Computed values

With HSE06, we obtain for Ga_Hf near the a-HfO2/a-In3GaZn2O8 interface (distance to interface 1 = 0.1 Å, in a-In3GaZn2O8, O coordination number 6) (remark: one site in one model) a net spin magnetic moment in charge state 0 of 1 μB, a minimum bond length at the Ga atom (Ga–O bond), charge state 0 of 1.889 angstrom, a partial charge of the gallium atom from intrinsic atomic orbitals, charge state 0 of 1.03 e and a largest Hirshfeld atomic magnetic moment, on O, in charge state 0 of 0.55 μB.
Calculations on the reaction Cl* + H* → HCl(g) (recombinative desorption) at two bonded surface atoms (In-Cl and P-H) on otherwise clean InP(110) (1.47 nm² cell) with r2SCAN+rVV10 (remark: this method missed its lab check on barriers) yield an activation energy of 1.35 eV, a barrier for the back reaction of the adsorbed products of 0.18 eV and a maximum uphill energy along the full pathway through desorption, from any state to any later one of 1.53 eV.
Calculations on interstitial H in amorphous In-W oxide (In:W = 14:1) (mean over samples) with DD-PBE0 + transition-state theory with r2SCAN prefactors (remark: a learned potential made the glass; the activation energy is too high, to judge by measurements on In-Ga-Zn oxides) yield an activation energy of the defect diffusion coefficient, charge +1, 100–400 °C of 1.23 eV.
Calculations on the reaction Ru(C2H4)Cl3* → RuCl3* + C2H4* on Al/Ru-terminated RuAl(110) with harmonic transition-state theory on optB88-vdW//rev-vdW-DF2 (remark: the same calculation in rev-vdW-DF2 missed its lab check on barriers) yield a log10 k_fwd (s⁻¹) at 200 °C of 11.4, a log10 k_fwd (s⁻¹) at 300 °C of 11.7, a log10 k_fwd (s⁻¹) at 400 °C of 11.9 and a base-10 logarithm of the per-site reverse rate constant in s⁻¹ at 300 °C and unit coverages of 12.6.
Calculations on the etch step *GaCl + HCl(g) → *GaCl-Cl + H (on 1 Sb) (HCl splitting its H-Cl bond; once the site has reacted with 1 HCl) on pristine GaSb(110) (cell area 1.58 nm²) with rev-vdW-DF2//r2SCAN+rVV10 (remark: not checked against measurements; a higher saddle may lie on the way; the saddle covers only a later part of the step) yield an activation energy Ea with respect to the adsorbed reactant state of 0.28 eV and a transition-state energy minus the sum of the isolated reactant energies of -0.29 eV.
Calculations on the surface reaction SiH3Cl* → SiH3* + Cl* over IrSi(011), Si-terminated, axes b < a < c, with a preadsorbed F density of 5.1 per nm² (supercell area of 1.57 nm²) with RPBE//rev-vdW-DF2 yield a transition-state energy relative to the separately adsorbed products of 2.43 eV and an ETS − E(gas-phase reactant) of 2.21 eV.
Calculations on the reaction Al(hfac)2* + F* → Al vacancy + AlF(hfac)2(g) at a top Al atom (originally bonded to 6 F) on α-AlF3(01-12), six-coordinated site (1.92 nm² supercell) with RPBE//r2SCAN+rVV10 (remark: not checked against measurements; a state may be metastable) yield an etch product desorption energy of 0.55 eV.
With HSE06, we obtain for P on C's site next to interstitial H in 4H-SiC (space group P63mc) (on the quasi-cubic site of C, net spin 1 μB at charge +1 and 0 μB at charge 0, in a metastable form at charge +1) (remark: one charge is never the lowest (negative U); such barriers missed their lab check, and real ones can be far lower) a classical electron capture barrier at charge +1 from the configuration coordinate diagram of 1.23 eV, an electron capture barrier from Marcus theory (initial charge state +1) of 1.85 eV, a classical h⁺ capture barrier (CCD curve crossing, q_initial = 0) of 0.00 eV and a Marcus barrier height for hole trapping at the defect with charge 0 of 0.01 eV.
Calculations on N on O's site next to N on O's site in HfZrO4 (space group Pc) (an ordered alloy, in its lowest form at each charge) with DD-r2SCAN (remark: the supercell may bias an open shell's anisotropy; not checked against measurements) yield a lowest principal value of the force dipole tensor at defect charge q = +3, Fermi level at the top of the valence band (positive when it dilates the crystal) of 10.6 eV, an intermediate principal component of the defect elastic dipole in charge state +3, Fermi energy at the valence-band maximum, positive for a defect that expands the host of 14.0 eV and a highest elastic dipole principal value for the defect with charge +3, Fermi level at the top of the valence band (expansion positive) of 23.8 eV.
With HSE06, we obtain for a Si dangling bond (backed by three Si, a centre of the Pb family) with added CH3 near the interface of SiO2 on a Si(001) substrate (model #3) (0.9 Å from interface 1 on the Si side) (remark: one site in one model; its depth differs with its charge) a net spin magnetic moment in charge state 0 of 0.00 μB.
With r2SCAN, we obtain for a Zn atom (bonded to 4 O; 3.10 Å from the defect) at two interstitial H from a split H2 (charge 0; as one H on metal and a hydroxyl; the metals nearest to either H are Zn at 1.6 Å, Zn at 1.7 Å, Zn at 2.5 Å, Zn at 2.5 Å and In at 2.7 Å) in In-Zn-O in the amorphous phase (In:Zn at. ratio 1:3) (remark: not checked against measurements; a learned potential made the glass; includes a lasting rearrangement of the glass; with the core hole its sign may differ) an initial-state zinc 1s core-electron binding energy minus its mean value in the film without defects of 0.16 eV and an initial-state zinc 1s core-electron binding energy minus that of the same atom without the defect of -0.19 eV.
Calculations on interstitial H at the (11-21) twin boundary in TaN with the WC structure (area per solute atom of 0.66 nm²) with r2SCAN (remark: not checked against measurements) yield a lowest segregation energy relative to an interstitial site in bulk TaN (negative = favored) of -0.16 eV.
With r2SCAN, we obtain for Ga at the Σ11 (113)[1-10] symmetric tilt grain boundary of fcc Al (Al substitutional site, 1.3 Å off the boundary plane, 1 solute/0.93 nm²) (remark: this method missed its lab check) a segregation energy from substitutional solution in bulk aluminum (negative when the solute is bound) of -0.14 eV.
With r2SCAN+rVV10, we obtain for initially clean β-Si3N4(10-10) with 0.8 N/nm² replaced by Br (3 Br per N) (1.32 nm² supercell) (remark: a rebuilt layer, which a real surface needn't reach) a vacuum potential energy step change from the unmodified surface, relative to the deep-slab potential of -0.11 eV.
Calculations on a Be-on-W substitution in WN (space group Pm-3m) (rich limits from the elemental reference phases or the onset of spontaneous vacancy formation, neglecting secondary compound phases) with RPBE on r2SCAN geometries (remark: not checked against measurements) yield a Be impurity formation energy in the W-rich limit, referenced to bulk Be of 1.82 eV and a Be impurity formation energy in the N-rich limit, referenced to bulk Be of 1.34 eV.
With r2SCAN + Kubo-Greenwood on PBEsol geometries, we obtain for randomly placed Sn atoms on Ir sites in Ir (space group Fm-3m) (N_defects/N_sites = 2.9/100, static ions, directional average) a ρ_res of 12.3 micro-ohm cm and a concentration-normalised residual resistivity of the defects of 4.3 μΩ cm per % of sites.
With r2SCAN, we obtain for an O atom (bonded to 2 In and 1 Zn; to 3 In and 1 Zn without the defect; 3.04 Å from the defect) at an O vacancy holding one H (charge -1; as H on metal; the missing O was bonded to 3 In; nearest metals In at 2.1 Å, In at 2.2 Å, In at 2.3 Å, Zn at 3.1 Å and Zn at 3.2 Å) in In-Zn-O in the amorphous phase (In:Zn at. ratio 1:1) (remark: such values missed their lab check; a learned potential made the glass; it may ionize in a larger cell; metals trap two of the electrons, and in HSE06 such forms are almost never as stable as charge +1) a ¹⁷O quadrupolar coupling constant C_Q of 1.63 MHz and an EFG asymmetry parameter η of 0.40.
Calculations on S on O's site next to Zr on Si's site in α-quartz SiO2 (space group P3221) (net spin 0 μB at charge +2 and 1 μB at charge +1, in a metastable form at charge +1) with DD-r2SCAN (remark: it has rearranged away from the named sites) yield an offset ΔQ of the potential energy curve minima for charge states +2 and +1 of 12.62 amu^½ Å and a ΔR_max between charge states +2 and +1 of 1.11 angstrom.
Calculations on a single adatom of Co on Cu(100) with one quarter of its top-layer sites taken by Bi with r2SCAN+rVV10 (remark: this method missed its lab check on metal adatoms; the adatom is metastable, as it's lower once it enters or rearranges the surface; the added element's arrangement is assumed) yield an adatom adsorption energy, E_ads = E(slab+atom) − E(slab) − E(atom) of -2.913 eV.
With rev-vdW-DF2//r2SCAN+rVV10, we obtain for H-adsorbed wurtzite ZnO(10-10) (11.9 atoms/nm², initially bare) (1.34 nm² supercell) (remark: a rebuilt layer, which a real surface needn't reach) a vacuum potential energy step change from the unmodified surface, relative to the deep-slab potential of -1.12 eV.
Calculations on the O atom (of those within 4 Å) whose 1s level changes most at an O vacancy (charge 0) in amorphous InGaZnO_x (In/Ga/Zn molar ratio 1/3/6) with r2SCAN with half a core hole (remark: such values missed their lab check; a learned potential made the glass; some sites may ionize in a larger cell; some sites include a lasting rearrangement of the glass) yield an O K-edge onset shift relative to the same atom without the defect, averaged over the 9 sites bonded to 1 Ga and 3 Zn of -0.43 eV, a per-atom defect-induced shift of the O K-edge onset, averaged over the 5 O sites coordinated by 1 In, 1 Ga and 2 Zn of -0.30 eV, an O K-edge onset shift relative to the same atom without the defect, averaged over the 3 sites bonded to 1 In and 3 Zn of -0.46 eV, an average shift in the center of gravity of the O K-edge absorption spectrum relative to the same atom without the defect (33 sites) of -0.13 eV, an O K-edge absorption centroid shift relative to the same atom without the defect, minimum over 33 sites of -0.53 eV and a first-moment (centroid) shift ΔE of the O K-edge absorption versus the same atom in the defect-free host, highest of 33 sites of 0.15 eV.
With r2SCAN+rVV10, we obtain for the removal of one surface atom as TiCl4(g) on TiO2-ended tetragonal SrTiO3(001) after HCl adsorption at 5.0 per nm² on the bare surface (1.21 nm² supercell) (remark: not checked against measurements; a rebuilt layer, which a real surface needn't reach; an upper bound) an E_rem, lowest value among the sites found, any ligands sourced from the surface of 5.79 eV.
With r2SCAN on HSE06 geometries, we obtain for the As–H complex (As_Ge–H_i) in rutile GeO2 (space group P42/mnm) (charge +1, spin 1/2, about C1 symmetry, nucleus: H with 1 O at 0.99 Å, part of the defect, 2.52 Å from the atom with the most spin) (remark: this charge is never the stable one) a ¹H Fermi contact coupling of -7.61 MHz, a ¹H dipolar hyperfine coupling T (A∥ = a_iso + 2T) of 5.15 MHz and a spin density integrated over the atom's Voronoi cell of 0.002 electrons.
With harmonic transition-state theory on r2SCAN+rVV10//rev-vdW-DF2, we obtain for CoH(PF3)3(ads) → Co(PF3)3(ads) + H(ads) on the Co(0001) surface (remark: the same calculation in rev-vdW-DF2 missed its lab check on barriers) a log10 k_fwd (s⁻¹) at 200 °C of 10.7, a log10 k_fwd (s⁻¹) at 300 °C of 11.0 and a log10 k_fwd (s⁻¹) at 400 °C of 11.2.